{"formula": "Bi2GeTe4", "sg": "R-3m", "case": "2D sheet, 1 layer thick", "xc": "LDA", "cleaving energy [J/m²]": 0.28}
{"formula": "La2Ti2SiO9", "sg": "C2/m", "case": "Y substituting for La (7-fold site), 1 in 4", "xc": "PBEsol", "computed largest gap near EF [eV]": 2.729, "computed gap between the highest occupied and lowest unoccupied levels [eV]": 2.729}
{"formula": "cinnabar-type CdTe", "sg": "P3121", "case": "As substituting for Te, 1 in 12", "xc": "PBE", "a [angstrom]": 4.610, "lattice constant c [angstrom]": 10.29, "average nearest-neighbor distance at the 4-coordinate dopant site [angstrom]": 2.644, "volumetric strain based on volume per atom [%]": -1.956}
{"formula": "NaLiGa8", "sg": "C2/m", "case": "neutral Li interstitial, 30-atom cell, from the pure elements", "xc": "r2SCAN", "energy of formation [eV]": -0.17}
{"formula": "BaGe5", "sg": "Imma", "xc": "WC", "DOS near EF (about ±0.4 eV) [states/eV per atom]": 0.272}
{"formula": "iron", "sg": "Fm-3m", "case": "(001) surface, 9.1 Å slab", "xc": "PBE", "remark": "doubtful", "DOS near EF (about ±0.2 eV) [states/eV per atom]": 1.018, "spin polarisation near the Fermi level [%]": -2.26, "largest local spin magnetic moment μ_spin [Bohr magnetons]": 2.542}
{"formula": "Be6STe5", "sg": "Cm", "xc": "PBEsol", "mass per unit volume [g/cm³]": 4.860, "mean nearest-neighbor separation [angstrom]": 2.287, "a [angstrom]": 6.715, "lattice parameter b [angstrom]": 11.64, "lattice constant c [angstrom]": 6.710, "interaxial angle β in the conventional cell [°]": 109.3}
{"formula": "ordered Sn0.5Ge0.5Se", "sg": "P2_1/m", "case": "2D sheet, 3-layer stack", "xc": "LDA", "remark": "doubtful", "electron affinity (EA) [eV]": 3.86}
{"formula": "HfZrTi2O8", "sg": "Cm", "case": "neutral O vacancy (site 1 of 8), 36-atom cell, from the pure elements", "xc": "SevenNet-l3i5+D3(BJ) (machine-learned potential)", "energy of formation [eV]": 4.88}
{"formula": "ordered In0.8Al0.2P0.6Sb0.1As0.3", "sg": "Pm", "xc": "PET-MAD-S 1.6 (machine-learned potential)", "bulk elastic modulus [GPa]": 62}
{"formula": "eta-AuSn4", "sg": "Ccce", "case": "(001) surface, 9.8 Å slab", "xc": "PBE", "DOS near EF (about ±0.2 eV) [states/eV per atom]": 0.437}
{"formula": "wurtzite CdSe", "sg": "P63mc", "case": "(10-10) surface, 3.7 Å film", "xc": "PBE", "remark": "doubtful: it includes the strain energy of another functional's geometry", "specific surface energy [J/m²]": 0.19}
{"formula": "zinc-blende SiGe", "sg": "F-43m", "case": "(110) surface, 3.9 Å film, hydrogen-capped", "xc": "PBE0@PBE", "IP [eV]": 5.73}
{"formula": "CuGaI4", "sg": "I-4", "case": "point defect Ga_Cu^×, supercell size: 30 atoms, reference: pure elements", "xc": "PBE", "remark": "doubtful: it includes the strain energy of another functional's geometry", "energy of formation [eV]": 0.50}
{"formula": "CsCl-type FeTi", "case": "(110) surface, 16.5 Å slab", "xc": "r2SCAN+rVV10", "remark": "doubtful: it includes the strain energy of another functional's geometry", "specific surface energy [J/m²]": 3.20}
{"formula": "ordered SrClBr0.5I0.5", "sg": "R3m", "xc": "GLLB-SC", "computed band gap [eV]": 7.68}
{"formula": "ordered CoGe0.5Si0.5", "sg": "P2_1", "case": "point defect Va_Si^× (next to 7 Co, 5 Ge and 1 Si), 32-site supercell", "xc": "PBE", "remark": "doubtful: the moment doesn't fit the electron count, so bands are partly filled on this k-mesh", "net spin magnetic moment per cell [Bohr magnetons]": 3.636, "largest local spin magnetic moment μ_spin [Bohr magnetons]": 0.367}
{"formula": "NbW", "sg": "Pm", "xc": "LDA", "DOS near EF (about ±0.4 eV) [states/eV per atom]": 0.610}
{"formula": "CoCu3", "sg": "Cmcm", "case": "(001) surface, 7.0 Å film", "xc": "PBEsol", "mean nearest-neighbor separation [angstrom]": 2.398, "film thickness measured between the outermost atomic centers [angstrom]": 5.241, "smallest interatomic separation [angstrom]": 2.236}
{"formula": "ordered Ga0.5Al0.5N", "sg": "P3m1", "xc": "PET-OMat-S+D3(BJ) (machine-learned potential)", "average volume per atom [Å^3/atom]": 11.0}
{"formula": "AlCu6Ir", "sg": "R-3m", "xc": "LDA", "a [angstrom]": 4.042, "lattice constant c [angstrom]": 19.96}
{"formula": "ordered Sn0.5Ge0.5O2", "sg": "P2/c", "case": "point defect N_O (next to 1 Ge and 2 Sn), substitution level 1/16", "xc": "LDA", "net spin magnetic moment per cell [Bohr magnetons]": 1, "largest local spin magnetic moment μ_spin [Bohr magnetons]": 0.906}
{"formula": "BaPPt", "sg": "P2_13", "case": "point defect Va_Ba^×, 24-site supercell", "xc": "LDA", "DOS near EF (about ±0.4 eV) [states/eV per atom]": 0.384}
{"formula": "NiSi2Ti", "sg": "Pmn2_1", "case": "(100) surface, 5.7 Å slab", "xc": "PBEsol", "mean nearest-neighbor separation [angstrom]": 2.393, "film thickness measured between the outermost atomic centers [angstrom]": 4.069, "smallest interatomic separation [angstrom]": 2.288}